DFT results

compound; symmetry; system; functional; remark; result; experiment
Sr2SiO4; Cmc21; (131) surface; DFT-r2SCAN; perhaps lowered by a distortion; surface energy 0.04 J/m²; -
Pb3SnTe4; R3m; -; r2SCAN+rVV10; -; bulk modulus 39 GPa; -
Sc2BiSe; R-3m; -; r2SCAN+rVV10; -; magnetic moment 0.00 μB per atom; -
AgHgSF; Pmma; (211) surface; DFT-r2SCAN; -; surface energy 0.30 J/m²; -
NaAuSn; Pnma; -; the Boltzmann equation for a metal (r2SCAN, scaled by Ziman's formula, with PBEsol's spin-orbit correction); -; phonon-limited resistivity at 77 K by Ziman's formula in r2SCAN, with any correction for spin-orbit coupling 5.71 μΩ cm; -
AgMgInS3; Cm; -; DFT-HSE06; -; "complexity factor of the holes in HSE06 4.0; hole mass in HSE06, in the lightest direction 0.37 mₑ; hole mass in HSE06, in the heaviest direction 15.79 mₑ; least vertical distance from the holes' band to the next, near its edge, in HSE06 0.50 eV; assured complexity factor of the holes in HSE06 3.4; assured density-of-states mass of the holes in HSE06 2.13 mₑ"; -
Ti3MoNi; R3m; -; DFT-r2SCAN; -; "width of the hyperbolic range of photon energy 0.00 eV; chroma C* 2; lightness L* 82; redness a* 2; yellowness b* 2; least plasma energy over polarisations 2.23 eV"; -
lithiotantite (LiTa3O8); -; -; r2SCAN, quasi-harmonic to first order; -; "mean linear thermal expansion at 300 K by r2SCAN 8.5 10⁻⁶/K; mean linear thermal expansion from 300 to 1000 K by r2SCAN 10.0 10⁻⁶/K; mean Grüneisen parameter at 300 K by r2SCAN 1.09; thermal pressure coefficient at 300 K by r2SCAN 2.95 MPa/K"; -
Zn3CoFe8O16; P-4m2; -; Boltzmann equation in r2SCAN+U; without scattering by spins; "ratio of the best direction's lattice thermal conductivity to the worst's at 300 K by the Boltzmann equation in r2SCAN+U 1.00; lattice thermal conductivity in its worst direction at 300 K by the Boltzmann equation in r2SCAN+U 19.70 W/(m K); mean lattice thermal conductivity in r2SCAN+U at 300 K 19.7 W/(m K)"; -
ZnTi4N3; P63/mmc; (10-10) face; DFT-r2SCAN; -; work function 3.16 eV; -
Sr2LuRuO6; P21/c; -; HSE06, on the structure from r2SCAN; -; electronic permittivity 4.92; -
Ga4GeSb2Te; I-42m; -; DFT-HSE06; -; "lattice thermal conductivity along a at 300 K by the Boltzmann equation in HSE06 13.47 W/(m K); lattice thermal conductivity along b at 300 K by the Boltzmann equation in HSE06 13.47 W/(m K); lattice thermal conductivity along c at 300 K by the Boltzmann equation in HSE06 12.02 W/(m K); free path beyond which half of the heat is carried at 300 K by the Boltzmann equation in HSE06 126.4 nm; mean lattice thermal conductivity with one isotope of each element at 300 K by the Boltzmann equation in HSE06 13.27 W/(m K); share of the heat-carrying phonons' scattering that is by four-phonon collisions at 300 K by the Boltzmann equation in HSE06 10.5 %"; -
Ca2SF2; P-3m1; -; DFT-r2SCAN; -; volume 17.3 Å³ per atom; -
ReTe2; P-1; -; HSE06+D3; -; "calculated least direct gap 0.91 eV; density 10.37 g/cm³; energy above competing phases 7 meV/atom"; ReTe2 (orthorhombic, Pbca): density = 9.712 g/cm³ (X-ray density)
Zn2NiTa2O8; C2/c; -; DFT-HSE06; -; calculated band gap 4.76 eV; -
TlMn2Cl6; P-31m; (2-1-12) face; r2SCAN+U+rVV10; may be polar; surface energy 0.36 J/m²; -